DFT results

rVV10 gives C14H4Br10 (P-1) (at 3 GPa) a hole effective mass (harmonic mean over directions) of 2.497 m0.